Within r2SCAN, Ti₂ZnN MAX phase is found to have an atomic volume of 13 Å^3/atom.